First-principles data

crystal & case & functional & remark & A$_{iso}$(⁶⁷Zn) [MHz] & ⁶⁷Zn hyperfine coupling A$_{xx}$ (smallest-magnitude principal value) [MHz] & ⁶⁷Zn hyperfine principal value (intermediate in magnitude) [MHz] & largest-magnitude ⁶⁷Zn A-tensor principal component [MHz] \\
\hline
amorphous Ga-Zn oxide (Ga:Zn = 2:1) & Zn atom (neighbours O at 1.92, 2.07, 2.08 and 2.11 Å; nearest metal Zn at 2.86 Å; 4.23 Å from the defect) at an O vacancy holding one H (charge 0; as H on metal; the missing O was bonded to 2 Ga and 1 Zn; nearest metals Zn at 1.7 Å, Ga at 2.1 Å, Ga at 2.5 Å, Ga at 3.0 Å and Ga at 3.2 Å) & LAK on r²SCAN geometries & not checked against measurements; a learned potential made the glass; it may ionize in a larger cell; the isotropic part lacks core polarization; this form is never the stable one in HSE06 & 5.5 & 5.3 & 5.4 & 5.6 \\
amorphous InGaZnO_x (In/Ga/Zn molar ratio 3/1/1) & Zn atom (neighbours O at 1.93, 1.96 and 2.03 Å; H at 1.75 Å; nearest metal Ga at 2.89 Å; 1.75 Å from the defect) at an O vacancy with one H 2.2 Å away (charge 0; as H on metal; the missing O was bonded to 2 In and 1 Ga; the metals nearest to the vacant site are In at 1.7 Å, Ga at 1.9 Å, In at 2.9 Å, Zn at 3.2 Å and In at 3.4 Å) & LAK on r²SCAN geometries & not checked against measurements; a learned potential made the glass; it may ionize in a larger cell; the isotropic part lacks core polarization; this form is never the stable one in HSE06 & 49.8 & 45.1 & 45.6 & 58.6 \\